Q: What does DFT-HSE06 give for intact Al–O bond near the amorphous Al2O3/amorphous In3GaZn2O8 interface (0.0 Å into the amorphous Al2O3 from interface 1, total charge 0, reaction: among the atoms of Al-O + H2, a step that breaks In-O, In-O, Zn-O, O-Al, O-Al, Al-O and H-H and forms Ga-H, Ga-O, In-H, Zn-O, Zn-O, O-Al, O-H and Al-O) (remark: one path at one site in one model; may include a change elsewhere in the stack; not checked against measurements)?
A: The relative energy of the initial state (zero: separated neutral site and H2 gas molecule) is 0.76 eV and the final-state energy, EFS, with the bare neutral site and H2 in the gas phase as the energy zero is 1.12 eV.

Q: What does DFT-r2SCAN give for an In atom (bonded to 5 O at 2.02 to 2.48 Å) in amorphous mixed oxide of indium, gallium and zinc in the atomic proportions 3:1:1 (non-defective cell, melt-quench realization 4) (remark: such values missed their lab check, which had only other elements; a learned potential made the glass)?
A: The C_Q(¹¹⁵In) is -261 MHz and the quadrupolar asymmetry parameter ηQ is 0.18.

Task: estimate the scalar-relativistic r2SCAN result for the He–Ir pair (neutral atoms, isolated) (lowest state found, positive when the dipole vector (− to +) points toward Ir).
Answer: dipole moment at a separation of 2.4 Å -0.62 D, dipole moment at a separation of 2.6 Å -0.42 D and dipole moment at a separation of 2.8 Å -0.28 D

Task: estimate the DD-r2SCAN result for bromine at the oxygen position (BrO) in m-HfO2 (lowest-energy configuration for each charge state) (remark: not checked against measurements).
Answer: trace of the relaxation volume tensor for q = +3, EF at the VBM 10.8 Å3, ΔV_rel (q = +3, EF = EC) 14.5 Å3, change in formation energy per unit tensile biaxial strain in the (001) plane for charge state +3 with the Fermi level at the valence band maximum -219 meV/% and formation energy strain slope, uniaxial tension ∥ [100], q = +3, EF − E_VBM = 0 -14 meV/%

Q: What does LAK ΔSCF on r2SCAN geometries give for an In atom (neighbours O at 2.08, 2.19, 2.23, 2.27 and 2.34 Å; H at 1.84 Å; nearest metal In at 3.25 Å; 1.84 Å from the defect) at interstitial H (charge -1; as H on metal; nearest metals In at 1.8 Å, In at 2.1 Å, In at 2.8 Å, In at 2.8 Å and In at 2.8 Å) in amorphous mixed oxide of indium, gallium and zinc in the atomic proportions 10:1:1 (remark: not checked against measurements; a learned potential made the glass; usually not the lowest form at this charge; without the cell's charged background, about 0.2 eV higher per unit of positive charge)?
A: The In 3d BE shift vs. mean In BE of the defect-free film is 0.04 eV.

Task: estimate the RPBE ΔSCF on r2SCAN+rVV10 geometries result for a surface Co atom (bonded to 9 Co, and to C of the adsorbate; level with the adsorbate-free surface's top heavy atom; one of 5 alike) beside reacted Pt(MeCp)Me3 (split into C7H10Pt (on Co) and 2 × CH3 (on Co)) on bare (0001)-oriented cobalt surface (at a coverage of 1.19/nm²) (remark: its lab check passed, but had no case like this; its calibration, in a metal, may not carry over; other products may be lower; about the mean of a spin-split line).
Answer: binding energy of the Co 2p3/2 photoemission line (zero at the Fermi level, calibrated using one measured line) 778.16 eV

Task: estimate the harmonic transition-state theory on RPBE//rev-vdW-DF2 result for the reaction NH3* → NH2* + H* on Mo(110) precovered with 4.5 N(CH3)2 per nm² (1.12 nm² cell) (remark: the barrier may be too high, as the path starts above the reactants' lowest state; the layer rearranges into a higher form than its reference, and a lower one may exist; any barrier to entering the layer is left out).
Answer: log10 of the unblocked reaction probability per gas-surface encounter at 300 °C (no blocking by the layer) -12.3

Q: What does r2SCAN+rVV10 give for Br2 on H-terminated Si(111), all top-layer Si dangling bonds capped by H (undissociated, 0.87 molecules/nm²) (remark: at best metastable, as a reacted form is lower in r2SCAN+rVV10)?
A: The Q_Bader(adsorbate), net is -0.13 e and the vacuum level shift ΔE_vac due to adsorption is 0.41 eV.

Task: estimate the DFT (LDA) result for P21/c ZrO2 with 6.25% of the cations replaced by Sm, charge-balanced by O vacancies at 1.56% site concentration (relaxed lattice parameters and positions (zero stress), one Zr30Sm2O63 SQS, no configurational averaging) (remark: not checked against measurements).
Answer: mean optical dielectric constant 5.20

Task: estimate the RPBE//r2SCAN+rVV10 result for the reaction O-Mo(NtBu)2(NMe2)* + H → O-Mo(NtBu)2* + HNMe2 (ligand's removal by a hydrogen atom; following O-H* + Mo(NtBu)2(NMe2)2 → O-Mo(NtBu)2(NMe2)* + HNMe2; the grafted Mo is bonded to one O of the surface) on alpha-cristobalite SiO2 (101) surface, single silanol coverage 4.9 /nm² (in-plane supercell area 1.63 nm²) (remark: not checked against measurements).
Answer: ΔE_rxn from the separated reactants to the separated products -1.18 eV, reaction energy to the adsorbed product state, referenced to the separated reactants, before desorption -1.65 eV and desorption energy of the gas-phase product 0.47 eV

Task: estimate the DFT-r2SCAN result for D022 Al3Ta(112) with a flat, clean surface (primitive surface unit cell).
Answer: outermost interlayer spacing change (+ expansion, − contraction) 1.6 %

Task: estimate the DLPNO-CCSD(T)/CBS//B3LYP-D4 plus ωB97M-V/SMD solvation result for Al–O bond scission in Al(OH)2(H2O)-OAl(OH)2(H2O), a molecular model of Al2O3, via acidic hydrolysis with H3O⁺ in water (1 M etchant, +3 explicit H2O, hydrolytic cleavage) (remark: this method missed its lab check; the metal has fewer neighbors than in many solids, so may react far more easily than its film; the metal may hold too few waters; ωB97M-V's barriers on metals are below measured ones; forms with a further bridge, which can be much lower, were left out).
Answer: free energy of activation ΔG_act (25 °C, max. rise from reactants or any prior minimum) 58.4 kJ mol⁻¹ and base-10 logarithm of the per-bond Eyring rate in s⁻¹ at 25 °C and an etchant concentration of 1 mol L⁻¹ 2.6